## LiFePO4 (Fdd2)
PBE+D2 results
remark: doubtful: it includes the strain energy of another functional's geometry
energy relative to the Pnma phase: 48.44 meV/atom